r2SCAN meta-GGA predicts that AlNa2Zn7 (P-4m2, no. 115) has a density of states within about 0.2 eV of the Fermi level of 0.438 states/eV per atom.
r2SCAN meta-GGA predicts that ZrTa4Mo (Amm2) (-3% biaxial strain in the (010) plane) has a density of states within about 0.2 eV of the Fermi level of 1.255 states/eV per atom, an energy relative to the unstrained cell of 23.64 meV/atom and a mean in-plane stress, positive in tension of -7.086 GPa.
TM predicts that CuGe2La2Pd (P-6m2, no. 187) (remark: doubtful: the average over energy may be far from the value at the Fermi level itself, and can even change the other way) has a density of states within about 0.2 eV of the Fermi level of 0.654 states/eV per atom.
r2SCAN+rVV10 gives Co5MoPtTa (P4/mmm, no. 123) a density of states within about 0.2 eV of the Fermi level of 0.384 states/eV per atom, a spin polarisation near the Fermi level of -36.34 % and a largest spin moment on one atom of 0.641 μB.